Mg2MnI6, neutral I vacancy in a sheet, 36-atom supercell, referenced to the pure elements | DFT-PBEsol | E_form: 2.87 eV
Ti3N [P6322, no. 182], neutral Ti vacancy, supercell size: 24 atoms, chemical potential limit: N-rich | PET-OMAD-S (machine-learned potential) | E_form: 1.87 eV
TiCu2Sb [P4/mmm], neutral Ti-on-Sb antisite, 32-atom cell, from the pure elements | r2SCAN+D3(BJ)-ATM | E_form: 1.25 eV
Zr2Pd3Te10 [P-1], neutral Te vacancy (site 1 of 5), 30-atom cell, from the pure elements | rVV10 | E_form: 1.20 eV
Li2MgI4 [Cmmm, no. 65], neutral I-on-Mg antisite, 42-atom supercell, referenced to the pure elements | DFT-HSE06 (remark: doubtful: it includes the strain energy of another functional's geometry) | E_form: 5.64 eV
Zr6NO2 [Pnnm, no. 58], neutral O vacancy, 36-atom supercell, referenced to the pure elements | r2SCAN+D3(BJ)-ATM | E_form: 5.94 eV
In3Al3P2As4 [C222, no. 21], neutral As-on-Al antisite (next to 4 As), 24-atom supercell, referenced to the pure elements | PET-OMAD-S+D3(BJ) (machine-learned potential) | E_form: 2.16 eV
MgLa2Rh3Ge4 [P-4m2, no. 115], neutral Rh vacancy (5-fold site), 30-atom supercell, referenced to the pure elements | DFT-PBEsol | E_form: 1.70 eV
MnWO4 [Cmcm], neutral W vacancy, 36-atom cell, from the pure elements | optPBE-vdW (remark: not the ground state; doubtful: it includes the strain energy of another functional's geometry) | E_form: 9.02 eV
Y2Sc2O [P4/mmm, no. 123], neutral Sc vacancy (12-fold site), 30-atom supercell, referenced to the pure elements | r2SCAN+rVV10 | E_form: 1.90 eV
HfNbNiSi2 [C2/m], neutral Hf interstitial, 30-atom cell, from the pure elements | DFT-HSE06 (remark: doubtful: it includes the strain energy of another functional's geometry) | E_form: 5.17 eV
Sc3Bi2Se [C2/m], neutral Bi vacancy (site 2 of 3), 36-atom cell, from the pure elements | MACE-MPA-0 (machine-learned potential) | E_form: 2.50 eV
Ca2HfPt4Ga3 [P-4m2, no. 115], neutral Hf-on-Pt antisite (site 1 of 3), 30-atom supercell, referenced to the pure elements | DFT-r2SCAN | E_form: 1.82 eV
CsH4MnO2F4 [C2/c, no. 15], neutral F vacancy (site 2 of 2), 24-atom supercell, referenced to the pure elements | DFT-r2SCAN (remark: doubtful: it includes the strain energy of another functional's geometry) | E_form: 3.67 eV
MgY2Ag5 [I4/mmm, no. 139], neutral Ag vacancy (next to 8 Ag, 2 Mg and 4 Y), 32-atom supercell, referenced to the pure elements | DFT-r2SCAN | E_form: 0.95 eV
Ca6Ag16N [Im-3m, no. 229], neutral native Ag interstitial, 46-atom supercell, referenced to the pure elements | PET-OMat-S (machine-learned potential) | E_form: 1.77 eV